Compound	Symmetry	System	Theory	Remark	EA [eV]
ZnCu<sub>2</sub>SiS<sub>3</sub>Te	Cm	(010) face, slab thickness = 11.3 Å	WC	-	3.97
AlGa<sub>2</sub>In<sub>2</sub>Sb<sub>5</sub>	I-4m2	(100) face, slab thickness = 4.4 Å	PBEsol	-	3.95
NaMg2AlS4	I-42m	(100) surface, 15.0 Å film	BLYP	-	3.58
Bi<sub>2</sub>Se<sub>2</sub>Te	Immm	(100) face, slab thickness = 10.6 Å	PBEsol	-	4.62
HgZn4Te5	I-4m2	(100) surface, 4.4 Å film	r2SCAN	-	3.27
BiSbSeTe<sub>2</sub>	R3m	two-dimensional crystal, layer count 3	rev-vdW-DF2	doubtful	5.13
Mg<sub>2</sub>GeSiN<sub>4</sub>	Pmn2<sub>1</sub>	(110) face, slab thickness = 8.4 Å	r²SCAN+D3(BJ)-ATM	-	2.44
In2S3	R-3c	(11-20) surface, 6.6 Å film	LDA	-	5.49
Sn<sub>2</sub>SrTe<sub>3</sub>	Immm	(010) face, slab thickness = 9.6 Å	r²SCAN+SOC	-	3.41
B<sub>3</sub>N<sub>2</sub>P	I-4m2	(100) face, slab thickness = 8.3 Å	HISS	-	3.91
zirconium tungstate (ZrW<sub>2</sub>O<sub>8</sub>)	P-3m1	two-dimensional crystal, layer count 2	LDA	-	5.90
Zn<sub>2</sub>MgN<sub>2</sub>	P-3m1	(10-11) face, slab thickness = 7.7 Å	PBEsol	-	3.65
BiScO<sub>4</sub>	P2/c	(001) face, slab thickness = 10.6 Å	PBEsol	-	6.39
stannite copper cadmium germanium sulfide	-	(100) face, slab thickness = 8.2 Å	HSE06	-	5.03
MnSrF<sub>6</sub>	R-3m	(11-20) face, slab thickness = 3.6 Å	HSE06	-	5.03
Zn<sub>4</sub>CdS<sub>4</sub>Se	I-4m2	(100) face, slab thickness = 3.9 Å	r²SCAN+D4	-	3.27